Computed values

Task: estimate the r2SCAN+U result for monoclinic Gd2 Li1 Mo1 O6 in #12.
Answer: m_e* (DOS) 11 m_0, N_c at 300 K 9.4e+20 per cm³, spacing of the two lowest conduction bands in the spin channel of the CBM 0.11 eV, hole effective mass 6.0 m_0, hole density-of-states effective mass 12 m_0 and valence-band effective DOS at 300 K 1e+21 per cm³

Q: What does r2SCAN+rVV10 give for monoclinic C16H9NO6 in #7?
A: The m_e* (DOS) is 4.5 m_0, the N_c at 300 K is 2.4e+20 per cm³, the spacing of the two lowest CBs is 0.00 eV, the hole effective mass is 4.1 m_0, the hole density-of-states effective mass is 3.7 m_0 and the valence-band effective DOS at 300 K is 1.8e+20 per cm³.

Task: estimate the DFT (r2SCAN) result for orthorhombic C1 Na1 Np1 O5 in #31.
Answer: m_e* (DOS) 18 m_0, N_c at 300 K 2e+21 per cm³, spacing of the two lowest conduction bands in the spin channel of the CBM 0.00 eV, absolute energy difference between the majority- and minority-spin conduction band edges 0.26 eV, hole effective mass 14 m_0 and hole density-of-states effective mass 9.3 m_0

Task: estimate the r2SCAN+U result for cubic Ca1 F6 K2 Ni1 in #225.
Answer: m_e* (DOS) 46 m_0, N_c at 300 K 7.9e+21 per cm³, spacing of the two lowest conduction bands in the spin channel of the CBM 0.00 eV, hole effective mass 30 m_0, hole density-of-states effective mass 36 m_0 and valence-band effective DOS at 300 K 5.5e+21 per cm³

Task: estimate the DFT (r2SCAN) result for monoclinic Ag1 F6 In1 K1 in #5.
Answer: m_e* (DOS) 8.7 m_0, N_c at 300 K 6.4e+20 per cm³, spacing of the two lowest conduction bands in the spin channel of the CBM 3.12 eV, absolute energy difference between the majority- and minority-spin conduction band edges 3.10 eV, hole effective mass 13 m_0 and hole density-of-states effective mass 8.1 m_0

Q: What does DFT (r2SCAN) give for orthorhombic Ag1 As1 Ca1 O4 in #63?
A: The m_e* (DOS) is 0.39 m_0, the N_c at 300 K is 6.1e+18 per cm³, the spacing of the two lowest CBs is 2.81 eV, the hole effective mass is 1.7 m_0, the hole density-of-states effective mass is 4.1 m_0 and the valence-band effective DOS at 300 K is 2.1e+20 per cm³.

Task: estimate the r2SCAN+U result for NaLi3CrSbO6 in C2.
Answer: m_e* (DOS) 0.71 m_0, N_c at 300 K 1.5e+19 per cm³, spacing of the two lowest conduction bands in the spin channel of the CBM 0.32 eV, hole effective mass 9.3 m_0, hole density-of-states effective mass 9.6 m_0 and valence-band effective DOS at 300 K 7.4e+20 per cm³

Task: estimate the DFT (r2SCAN) result for Li3Y2AcS6 in C2/m.
Answer: m_e* (DOS) 0.92 m_0, N_c at 300 K 2.2e+19 per cm³, spacing of the two lowest CBs 0.45 eV, hole effective mass 1.1 m_0, hole density-of-states effective mass 1.7 m_0 and valence-band effective DOS at 300 K 5.5e+19 per cm³

Q: What does DFT (r2SCAN) give for Na3Sr2TaS6 in C2/m?
A: The m_e* (DOS) is 2.0 m_0, the N_c at 300 K is 7e+19 per cm³, the spacing of the two lowest CBs is 0.16 eV, the hole effective mass is 1.6 m_0, the hole density-of-states effective mass is 4.7 m_0 and the valence-band effective DOS at 300 K is 2.5e+20 per cm³.

Task: estimate the r2SCAN+U result for orthorhombic F8 H2 Mo1 Na1 in #66.
Answer: m_e* (DOS) 26 m_0, N_c at 300 K 3.3e+21 per cm³, spacing of the two lowest conduction bands in the spin channel of the CBM 0.07 eV, hole density-of-states effective mass 23 m_0, valence-band effective DOS at 300 K 2.8e+21 per cm³ and energy separation to the next valence band of the same spin 2.91 eV

Task: estimate the r2SCAN+U result for Ni3(PO4)2 in P-1.
Answer: m_e* (DOS) 21 m_0, N_c at 300 K 2.5e+21 per cm³, spacing of the two lowest conduction bands in the spin channel of the CBM 0.77 eV, hole effective mass 4.2 m_0, hole density-of-states effective mass 4.9 m_0 and valence-band effective DOS at 300 K 2.7e+20 per cm³

Task: estimate the r2SCAN+rVV10 result for orthorhombic C4H2F2N2O3 in #19.
Answer: m_e* (DOS) 13 m_0, N_c at 300 K 1.2e+21 per cm³, spacing of the two lowest CBs 0.00 eV, hole effective mass 10 m_0, hole density-of-states effective mass 8.6 m_0 and valence-band effective DOS at 300 K 6.4e+20 per cm³

Task: estimate the r2SCAN+rVV10 result for triclinic Br8 Ge2 K1 Pu1 in #2.
Answer: m_e* (DOS) 11 m_0, N_c at 300 K 9e+20 per cm³, spacing of the two lowest conduction bands in the spin channel of the CBM 0.00 eV, absolute energy difference between the majority- and minority-spin conduction band edges 1.45 eV, hole density-of-states effective mass 17 m_0 and valence-band effective DOS at 300 K 1.8e+21 per cm³

Task: estimate the r2SCAN+U result for Ba2CmMoO6 in P-1.
Answer: m_e* (DOS) 2.0 m_0, N_c at 300 K 7e+19 per cm³, spacing of the two lowest conduction bands in the spin channel of the CBM 0.00 eV, hole effective mass 2.2 m_0, hole density-of-states effective mass 3.1 m_0 and valence-band effective DOS at 300 K 1.4e+20 per cm³

Q: What does DFT (r2SCAN) give for cubic sodium tetraselenophosphate in #217?
A: The m_e* (DOS) is 0.54 m_0, the N_c at 300 K is 1e+19 per cm³, the spacing of the two lowest CBs is 2.22 eV, the hole effective mass is 1.1 m_0, the hole density-of-states effective mass is 2.2 m_0 and the valence-band effective DOS at 300 K is 8.3e+19 per cm³.

Q: What does DFT (r2SCAN) give for monoclinic Al2 Ca1 O6 Si1 in #5?
A: The m_e* (DOS) is 0.45 m_0, the N_c at 300 K is 7.7e+18 per cm³, the spacing of the two lowest CBs is 1.87 eV, the hole effective mass is 20 m_0, the hole density-of-states effective mass is 19 m_0 and the valence-band effective DOS at 300 K is 2.1e+21 per cm³.

Task: estimate the DFT (r2SCAN) result for monoclinic Gd2 O9 W2 in #14.
Answer: m_e* (DOS) 8.4 m_0, N_c at 300 K 6.1e+20 per cm³, spacing of the two lowest conduction bands in the spin channel of the CBM 0.00 eV, hole effective mass 4.3 m_0, hole density-of-states effective mass 8.0 m_0 and valence-band effective DOS at 300 K 5.7e+20 per cm³

Q: What does DFT (r2SCAN) give for rhombohedral Ag1 F3 Hg1 in #161?
A: The m_e* (DOS) is 0.41 m_0, the N_c at 300 K is 6.6e+18 per cm³, the spacing of the two lowest CBs is 3.77 eV, the hole effective mass is 8.3 m_0, the hole density-of-states effective mass is 15 m_0 and the valence-band effective DOS at 300 K is 1.4e+21 per cm³.

Q: What does r2SCAN+rVV10 give for cubic Cl7 Cs2 P1 in #225?
A: The m_e* (DOS) is 0.44 m_0, the N_c at 300 K is 7.3e+18 per cm³, the spacing of the two lowest CBs is 3.93 eV, the hole effective mass is 1.2 m_0, the hole density-of-states effective mass is 9.7 m_0 and the valence-band effective DOS at 300 K is 7.5e+20 per cm³.

Task: estimate the r2SCAN+rVV10 result for rhombohedral Ce1 K3 La3 Se8 in #166.
Answer: m_e* (DOS) 29 m_0, N_c at 300 K 3.8e+21 per cm³, spacing of the two lowest CBs 0.15 eV, hole effective mass 2.7 m_0, hole density-of-states effective mass 6.5 m_0 and valence-band effective DOS at 300 K 4.2e+20 per cm³

Task: estimate the r2SCAN+U result for rhombohedral Ca1 Ni2 O8 P2 in #148.
Answer: m_e* (DOS) 39 m_0, N_c at 300 K 6e+21 per cm³, spacing of the two lowest conduction bands in the spin channel of the CBM 0.00 eV, hole effective mass 8.2 m_0, hole density-of-states effective mass 23 m_0 and valence-band effective DOS at 300 K 2.7e+21 per cm³

Q: What does r2SCAN+rVV10 give for monoclinic Na1 Rb1 Te5 in #8?
A: The m_e* (DOS) is 0.60 m_0, the N_c at 300 K is 1.2e+19 per cm³, the spacing of the two lowest CBs is 0.75 eV, the hole effective mass is 0.33 m_0, the hole density-of-states effective mass is 0.40 m_0 and the valence-band effective DOS at 300 K is 6.3e+18 per cm³.

Task: estimate the r2SCAN+U result for rhombohedral Ba3 Mn2 O9 Ru1 in #160.
Answer: m_e* (DOS) 7.9 m_0, N_c at 300 K 5.6e+20 per cm³, spacing of the two lowest conduction bands in the spin channel of the CBM 0.03 eV, hole effective mass 8.1 m_0, hole density-of-states effective mass 7.2 m_0 and valence-band effective DOS at 300 K 4.8e+20 per cm³

Q: What does DFT (r2SCAN) give for monoclinic Ag2 F6 Ga1 Na1 in #14?
A: The m_e* (DOS) is 0.50 m_0, the N_c at 300 K is 8.7e+18 per cm³, the spacing of the two lowest CBs is 2.42 eV, the hole effective mass is 23 m_0, the hole density-of-states effective mass is 18 m_0 and the valence-band effective DOS at 300 K is 1.9e+21 per cm³.